* B2 ScRu: DFT (r2SCAN) modulus of rigidity (G) 59 GPa, Young's modulus 156 GPa [experimental value: Young's modulus 155 GPa (B2)]
* Ag1 Ga1 P4 Si2(110) surface (Pc): r2SCAN+rVV10 surface energy σ 0.95 J m-2
* Ca3Y2Cu5O10 (P4/mmm): DFT (r2SCAN) heat of formation -2.17 eV per atom
* Ge1 Hf1 O6 Ti1 (P2$_{1}$/c), temperature: 300: DFT (r2SCAN) r2SCAN-BTE phonon thermal conductivity at 300 K, maximised over all directions 5.01 W/mK, average lattice thermal conductivity κ$_{L}$ at 300 K without isotope scattering (Boltzmann transport equation, r2SCAN) 3.90 W/mK, 4-phonon to total scattering rate ratio for heat-carrying modes (phonon BTE, r2SCAN, 300 K) 6.0 %, r2SCAN BTE mean free path Λ$_{50}$ at 50% thermal conductivity accumulation at 300 K 24.5 nm, r2SCAN phonon thermal conductivity in the a direction at 300 K from Boltzmann transport theory 3.27 W/mK, r2SCAN lattice thermal conductivity κ$_{L}$ in the b direction at 300 K from the phonon Boltzmann equation 5.01 W/mK